Computed values

compound  case  theory  remark  result
GaN(10-10) clean surface  reaction PH3(g) → PH2* + H* (dissociative adsorption; PH2 goes to the Ga atom and H to the N atom) at two top atoms that face each other across a trough (bare Ga and bare N), in-plane supercell area 1.32 nm²  RPBE//r²SCAN+rVV10  r2SCAN+rVV10 missed its lab check on barriers  activation barrier (from the adsorbed state) 0.26 eV; transition-state energy (relative to the separated reactants) -0.16 eV; reverse barrier 1.12 eV
protonolysis reaction W(CH3)6(g) + N2H4(g) → W(NH2NH)(CH3)5(g) + CH4(g)  -  ωB97X-D3(BJ)  -  W-N distance (new bond in the first product) 1.95 Å; W-N Mayer bond order (new bond in the first product) 1.49; Hirshfeld charge on the W in the first product 0.60 e; H-C distance (new bond in the second product) 1.10 Å; H-C Mayer bond order (new bond in the second product) 1.00
NH2-terminated α-cristobalite SiO2(101) (4.9 NH2/nm²)  band of the N-C stretch of CH2 bonded to C and N (mixed with the N-C stretch of CH3 bonded to N; 2 modes per cell) at the reacting site after the step N-H* + Hf(NEtMe)4 → N-Hf(NEtMe)3* + HNEtMe, 1.6 nm² per periodic cell  rev-vdW-DF2  not checked against measurements; one of several forms of this termination; the product may have lower forms  infrared intensity (per cell, field normal to the surface) 34 km/mol
interstitial O in amorphous InGaZnO4 of low density (5.24 g/cm³)  at a site where it rests at charge 0 as a peroxide ion, with O bonded to Ga at 1.93 Å, Zn at 2.25 Å, In at 2.48 Å, and O bonded to Zn at 2.11 Å, In at 2.15 Å, Zn at 2.38 Å  HSE06 (relaxed in HSE06)  a learned potential made the glass; not checked against measurements, and a related check on crystals missed; one site in one model; includes a lasting rearrangement of the glass; a lower form of another sort isn't counted  transition level below conduction band (-1/-2) 1.71 eV; transition level above valence band (-1/-2) 1.02 eV